Gd2Mn2C3 [C2/m] was studied in DFT (r2SCAN) (remark: the magnetic order is undecided), where its magnetic moment equals 0.00 μB/atom.
Within DFT (r2SCAN), Zn2GeS4 [I-42m] is found to have a magnetic moment of 0.00 μB/atom.